{"formula": "BaNi2Si2", "sg": "Cmcm", "case": "r2SCAN cell and atomic positions, with c > a > b", "xc": "DFT-r2SCAN", "ballistic conductance per area (across the (001) plane) [×10¹⁵ S/m²]": 0.286, "ballistic conductance per area (across the (100) plane) [×10¹⁵ S/m²]": 0.275, "ballistic conductance per area (across the (010) plane) [×10¹⁵ S/m²]": 0.295, "ballistic conductance per area (across the (110) plane) [×10¹⁵ S/m²]": 0.288, "ballistic conductance per area (across the (101) plane) [×10¹⁵ S/m²]": 0.298, "ballistic conductance per area (across the (011) plane) [×10¹⁵ S/m²]": 0.322}
{"formula": "amorphous In-Ga-Zn-O (In:Ga:Zn = 3:1:1)", "case": "O atom (bonded to 2 In and 2 Ga at 1.86 to 2.31 Å), melt-quench model no. 4, without defects", "xc": "LAK on r2SCAN geometries", "remark": "such values missed their lab check; a learned potential made the glass", "quadrupole coupling C_Q of ¹⁷O [MHz]": -2.29}
{"formula": "amorphous In-Ga-Zn oxide (In:Ga:Zn = 2:1:1)", "case": "In atom (with a share of the trapped electrons; neighbours O at 2.07, 2.11 and 2.20 Å; nearest metal Zn at 2.63 Å; 4.41 Å from the defect) at interstitial H (charge -1; as a hydroxyl; nearest metals In at 2.5 Å, Zn at 2.6 Å, Ga at 2.6 Å, In at 2.6 Å and In at 3.0 Å)", "xc": "HSE06 on r2SCAN geometries", "remark": "such values missed their lab check, which had only other elements; a learned potential made the glass; it may ionize in a larger cell; metals trap two of the electrons, and in HSE06 such forms are almost never as stable as charge +1; includes a lasting rearrangement of the glass; the sign means little, as η is near 1", "quadrupole coupling C_Q of ¹¹⁵In [MHz]": -250, "field-gradient asymmetry η": 0.94}
{"formula": "H-terminated Si(100)-(2×1) (one H per dimer atom)", "case": "etch step (*Si)2(*SiH)SiF + HF(g) + H2O(g) → (*Si)2SiF2 + *SiH2 + H2O(g) (HF breaking the Si-Si dimer bond, with H2O as the proton's relay; doped with As; As in place of a subsurface Si, two bonds from the site), in-plane cell area of 1.18 nm²", "xc": "HSE06-D3(BJ)//r2SCAN+rVV10", "remark": "not checked against measurements; a state is metallic, and so sensitive to the k-mesh; its electronic state is in doubt", "co-adsorption energy of both molecules before reaction (negative if bound) [eV]": -0.74}
{"formula": "bare W(110) surface", "case": "reaction HfCp(NMe2)3 → Hf(C5H5)(NMe2)2* + NMe2* (HfCp(NMe2)3 = (cyclopentadienyl)tris(dimethylamido)hafnium) at a full inhibitor layer of iodoethane (bound by EtI → C2H4* + I* + ½ H2; 2.7 per nm²), 1.48 nm² supercell, gas pressure 10 Pa", "xc": "transition-state theory on optB88-vdW//r2SCAN+rVV10", "remark": "not checked against measurements; the inhibitors move aside, over an unknown barrier; with estimated vibrations", "log10 of the net rate per site in s⁻¹, ignoring competing reactions (150 °C)": -21.6, "log10 of the net rate per site in s⁻¹, ignoring competing reactions (250 °C)": -18.8, "log10 of the net rate per site in s⁻¹, ignoring competing reactions (350 °C)": -17.0}
{"formula": "Hf adatom on free-standing graphene with a H-passivated six-atom pore (one ring missing), one H on each of the 6 rim atoms", "xc": "r2SCAN+rVV10", "remark": "this method missed its lab check", "energy relative to the free atom (at the transition state for passing through) [eV]": -1.53, "energy relative to bulk Hf (at the transition state for passing through) [eV]": 5.15, "energy relative to an adatom on the pristine sheet (at the transition state for passing through) [eV]": 0.11}
{"formula": "outward migration of hydrogen at the Al/Rh-terminated (110) surface of RhAl", "case": "1.3 H atoms per nm², from the lowest-energy site 2.15–4.3 Å below the surface to the lowest-energy site up to 2.15 Å below it, without tunneling", "xc": "RPBE + harmonic transition-state theory on rescaled rev-vdW-DF2 geometries and vibrations", "remark": "not checked against measurements", "log10 of the rate constant in s⁻¹ (200 °C)": 10.7, "log10 of the rate constant in s⁻¹ (300 °C)": 11.1, "log10 of the rate constant in s⁻¹ (400 °C)": 11.4}
{"formula": "Al", "sg": "Fm-3m", "case": "Ga_Al at the ISF on the (111) plane", "xc": "PBEsol on r2SCAN geometries", "remark": "not checked against measurements", "segregation energy (on the site nearest the fault plane, negative if bound) [eV]": -0.031}
{"formula": "amorphous indium zinc oxide (In:Zn = 5:1 in atomic ratio) with interstitial hydrogen", "case": "structure 7, 174 atoms per cell", "xc": "HSE06 + transition-state theory with r2SCAN prefactors", "remark": "a learned potential made the glass; the activation energy is too high, to judge by measurements", "log10 of the defect's diffusivity in cm²/s (charge +1, at 100 °C)": -16.9, "log10 of the defect's diffusivity in cm²/s (charge +1, at 200 °C)": -13.8, "log10 of the defect's diffusivity in cm²/s (charge +1, at 300 °C)": -11.8, "log10 of the defect's diffusivity in cm²/s (charge +1, at 400 °C)": -10.4}
{"formula": "bare TiN(100)", "case": "O atom (bonded to H and C, and to Ti of the surface) of intact adsorbed MeOH, coverage 0.86 per nm²", "xc": "r2SCAN ΔSCF on r2SCAN+rVV10 geometries", "remark": "its lab check passed, but had no case like this", "core-level O 1s binding energy (from the Fermi level, calibrated to one measured line) [eV]": 534.45}
{"formula": "Σ31 (651)[-111] symmetric tilt grain boundary in bcc Ta", "xc": "DFT-r2SCAN", "remark": "not checked against measurements", "work of cleaving the perfect crystal on the boundary's planes [J/m²]": 5.46}
{"formula": "a 2-atom Ir cluster on monolayer MoS2", "case": "lowest form found, unreacted with the surface", "xc": "HSE06+D3(BJ)//r2SCAN+rVV10", "remark": "the same calculation in r2SCAN+rVV10 missed its lab check; rests on an intact structure that is metastable against reacting with the surface", "binding energy per atom against isolated adatoms (positive if bound) [eV]": 0.57, "energy to detach one atom as an isolated adatom [eV]": 1.14, "binding energy per atom against free atoms (positive if bound) [eV]": 3.66}
{"formula": "W native oxide, modeled as a-WO3 with 4.1 OH/nm²", "case": "reaction O-H* + MoOCl4 → O-MoCl4(OH)*, supercell area of 1.46 nm²", "xc": "r2SCAN+rVV10", "remark": "one patch of a glass that a learned potential made; other bonds change too", "length of the new H-O bond in the product [Å]": 0.97, "length of the new Mo-O bond in the product [Å]": 1.83}
{"formula": "non-crystalline InGaZnO4 formed by cooling at 270 kelvin per picosecond", "case": "Zn atom (bonded to 3 O; 3.05 Å from the defect) at an O vacancy holding two H (charge +2; as one H on metal and a hydroxyl; the missing O was bonded to 1 In, 1 Ga and 2 Zn; nearest metals Ga at 1.8 Å, Zn at 2.1 Å, In at 2.3 Å, Zn at 2.5 Å and Zn at 3.3 Å)", "xc": "HSE06 on r2SCAN geometries", "remark": "such values missed their lab check; a learned potential made the glass", "quadrupole coupling C_Q of ⁶⁷Zn [MHz]": 48.3}
{"formula": "β-N4Si3", "case": "defect pair of P on the Si site and C on the Si site (PSi–CSi), charge state +1, Cs symmetry", "xc": "DFT-r2SCAN", "mean distance from C to 3 N neighbours (for the defect's C) [Å]": 1.398, "bond length P-N (the shortest at the defect) [Å]": 1.544, "net spin moment [μB]": 0}
{"formula": "Br atom loss from gaseous CrO2Br to form CrO2", "xc": "ωB97M-V//ωB97X-D3(BJ)", "remark": "not checked against measurements", "bond dissociation energy at 0 K [eV]": 2.76}
{"formula": "hexagonal MoTe2", "case": "B on the Te site (BTe)", "xc": "r2SCAN+rVV10 with HSE06 band edges", "zero phonon line (electron capture at charge 0) [eV]": 0.75, "relaxation energy (electron capture at charge 0) [eV]": 0.10, "mean phonon energy (electron capture at charge 0) [meV]": 38, "lower bound on the Huang Rhys factor (electron capture at charge 0)": 2.7, "classical barrier to nonradiative capture (electron capture at charge 0) [eV]": 0.98, "emission width at 300 K (electron capture at charge 0) [eV]": 0.19}
{"formula": "monoclinic HfO2", "case": "interstitial B atom (B_i), spin state with total moment 0 μB for defect charge +3 and 1 μB for defect charge +2, metastable form of the defect at charge +2", "xc": "HISS", "remark": "one charge is never the lowest (negative U); such values missed their lab check", "relaxation energy (charge +3, from the geometry of charge +2) [eV]": 1.25, "Huang Rhys factor (charge +3, from the geometry of charge +2)": 36, "effective phonon energy (charge +3, along the +3/+2 configuration coordinate) [meV]": 29, "effective phonon energy (charge +2, along the +3/+2 configuration coordinate) [meV]": 27}
{"formula": "wurtzite ZnO, 180° domain wall, (21-30) wall plane", "case": "IDB* model, kink interval 2½ cells, step mechanism: kink motion, biaxial strain (in the plane perpendicular to the polarization axis): -3%", "xc": "HSE06 on r2SCAN+rVV10 geometries", "remark": "not checked against measurements; small changes of the gap are unreliable", "calculated band gap (of a single domain, on the supercell's k-mesh) [eV]": 2.50, "calculated band gap (with the walls, on the supercell's k-mesh) [eV]": 2.51, "valence band edge relative to a single domain's [eV]": 0.03, "conduction band edge relative to a single domain's [eV]": 0.05}
{"formula": "Ir", "sg": "Fm-3m", "case": "I on Ir's site", "xc": "PBEsol + defect scattering theory", "residual resistivity in the dilute limit [μΩ cm per at.%]": 5.53}
{"formula": "low-cristobalite SiO2(101) with 4.9 single silanol groups per square nanometre", "case": "reaction O-HfCl(OH)2* + H2O → O-Hf(OH)3* + HCl (co-reactant's ligand exchange; following O-H* + HfCl4 → O-HfCl3* + HCl and then O-HfCl3* + H2O → O-HfCl2(OH)* + HCl and then O-HfCl2(OH)* + H2O → O-HfCl(OH)2* + HCl; the grafted Hf is bonded to one O and one OH of the surface), surface supercell of 1.63 nm²", "xc": "transition-state theory on HSE06-D3(BJ)//r2SCAN+rVV10", "remark": "r2SCAN+rVV10 missed its lab check on barriers; the products lie above the transition state; the saddle may be that of another motion", "log10 of the rate constant of crossing the barrier in s⁻¹ (from the adsorbed state, 300 °C)": 6.3, "log10 of the rate constant of crossing the barrier in s⁻¹ (from the adsorbed state, 400 °C)": 7.3}
{"formula": "AlH* → Al* + H* on Al3Sc(111) (Al/Sc termination)", "xc": "optB88-vdW//rev-vdW-DF2", "remark": "the same calculation in rev-vdW-DF2 missed its lab check", "activation barrier from the adsorbed reactant [eV]": 0.36}
{"formula": "c-BN", "case": "La on the B site (LaB), defect conc. 1E20/cm³, charge 0", "xc": "PBEsol (partly with r2SCAN force constants) + T-matrix and Boltzmann transport", "remark": "the same calculation in r2SCAN missed its lab check; from a small supercell, whose images affect the defect strongly", "mean phonon-defect scattering rate from the mass change alone (3 THz) [ns⁻¹]": 4.3, "mean phonon-defect scattering rate from the mass change alone (4 THz) [ns⁻¹]": 26, "mean phonon-defect scattering rate from the mass change alone (6 THz) [ns⁻¹]": 1000, "mean phonon-defect scattering rate from the mass change alone (8 THz) [ns⁻¹]": 170, "mean phonon-defect scattering rate from the mass change alone (12 THz) [ns⁻¹]": 60, "mean phonon-defect scattering rate from the mass change alone (16 THz) [ns⁻¹]": 59}
{"formula": "3-atom Au nucleus on a Ru(0001) substrate", "case": "energetically preferred flat adsorption geometry", "xc": "r2SCAN+rVV10", "remark": "the program warned about an electronic state", "shortest Au-Au distance within the cluster [Å]": 2.74, "shortest distance to a surface Ru atom [Å]": 2.68, "net Bader charge on the cluster [e]": -0.71, "net Hirshfeld spin moment on the cluster [μB]": 0.0, "adhesion energy against the free cluster frozen in this shape (positive if bound) [eV]": 8.07}
{"formula": "thermal ALD of IrSi on Si-terminated IrSi(011) (axes b < a < c) from IrCp(CO)2, then SiCl4, then H2", "case": "doses: 10 Pa for 2 s then 100 Pa for 10 s then 100 Pa for 10 s, with 5 s purges", "xc": "a mean-field microkinetic model on rev-vdW-DF2 (worse than guessing on published processes)", "remark": "this model missed its lab check; growth from the precursor alone may be false; the precursor already loosens a ligand as it lands; the model has no sink for the precursor's carbon, so any that stays limits growth; no growth of IrSi, with solid C favoured; that may be false, as this functional puts deposition too far uphill", "net Ir growth per cycle (100 °C) [atoms/nm²]": 0.00, "net Si growth per cycle (100 °C) [atoms/nm²]": 0.00}
{"formula": "reaction Mo((CH3)3CN)2(N(CH3)2)2* → Mo((CH3)3CN)2(CH3NCH2)(N(CH3)2)* + H* on Mo(110) precovered with 1.1 (CH3)3CN per nm²", "case": "A = 1.75 nm²", "xc": "harmonic transition-state theory on optB88-vdW//rev-vdW-DF2", "remark": "the same calculation in rev-vdW-DF2 missed its lab check on clean surfaces' barriers; may be too fast, as any rise to the separated fragments isn't counted", "log10 of the reaction probability per collision from the gas (300 °C, if the layer doesn't block it)": 0.0}
{"formula": "cleavage of the Si–N bond of the silicon nitride cluster model Si(NH2)3-NHSiH3 by HCl in aqueous solution", "case": "1 M pre-complexed etchant, +3 explicit H2O, associative route", "xc": "ωB97M-V/SMD//B3LYP-D4", "remark": "this method missed its lab check", "Gibbs energy of the reactant complex relative to the separated reactants (25 °C) [kJ/mol]": -33.4, "Gibbs energy of the first transition state relative to the separated reactants (Si-Cl forms, 25 °C) [kJ/mol]": 31.2, "Gibbs energy of the intermediate relative to the separated reactants (adduct, 25 °C) [kJ/mol]": 24.9, "Gibbs energy of the second transition state relative to the separated reactants (Si-N breaks, 25 °C) [kJ/mol]": 31.6, "Gibbs energy of the product complex relative to the separated reactants (25 °C) [kJ/mol]": -44.4}
{"formula": "amorphous In-Ga-Zn-O (In:Ga:Zn = 2:2:1)", "case": "Ga atom (bonded to 5 O; to 4 O without the defect; 3.45 Å from the defect) at interstitial H (charge -1; as a hydroxyl; nearest metals Ga at 2.5 Å, In at 2.7 Å, Ga at 3.2 Å, In at 3.2 Å and Ga at 3.5 Å)", "xc": "HSE06 on r2SCAN geometries", "remark": "such values missed their lab check; a learned potential made the glass; it may ionize in a larger cell; metals trap two of the electrons, and in HSE06 such forms are almost never as stable as charge +1; includes a lasting rearrangement of the glass", "quadrupole coupling C_Q of ⁷¹Ga [MHz]": -26.9}
{"formula": "Cu2O(100) with bridging OH at an areal density of 5.6/nm², standing in for copper's native oxide", "case": "tetrakis(dimethylamido)hafnium adsorbed on a full inhibitor layer of ethanol (bound by EtOH + OH* → C2H5O* + H2O; 5.6 per nm²), 1.43 nm² supercell, gas pressure 10 Pa", "xc": "transition-state theory on HSE06-D3(BJ)//r2SCAN+rVV10", "remark": "not checked against measurements; with estimated vibrations", "log10 of the equilibrium fractional coverage by the intact molecule, ignoring reactions (250 °C)": -9.9}
{"formula": "non-crystalline In-Zn oxide of metal composition In:Zn = 1:1", "case": "In atom (neighbours O at 2.04, 2.06 and 2.10 Å; H at 1.75 Å; nearest metal Zn at 2.97 Å; 1.75 Å from the defect) at interstitial H (charge -1; as H on metal; nearest metals In at 1.7 Å, In at 1.9 Å, In at 2.7 Å, In at 2.8 Å and In at 3.4 Å)", "xc": "LAK ΔSCF on r2SCAN geometries", "remark": "not checked against measurements; a learned potential made the glass; usually not the lowest form at this charge; without the cell's charged background, about 0.2 eV higher per unit of positive charge", "core-level In 3d binding-energy shift (relative to its element's mean in the defect-free film) [eV]": 0.43}
{"formula": "IrIn2", "sg": "Fddd", "case": "r2SCAN structure, axes a < b < c", "xc": "LAK + Boltzmann transport with a constant mean free path", "remark": "the same calculation in r2SCAN missed its lab check", "apparent carrier density from the size of the mean Hall coefficient at 295 K [×10²² cm⁻³]": 5.89, "Hall mobility at 295 K per nm of mean free path [cm²/(V s)]": 0.733}
{"formula": "RhI2 adsorbed on Si-terminated MnP-type RhSi(011) (axes b < a < c)", "xc": "r2SCAN+rVV10//rev-vdW-DF2", "remark": "the same calculation in rev-vdW-DF2 missed its lab check", "formation energy (against Rh(s), HI(g) and H2(g)) [eV]": -3.25}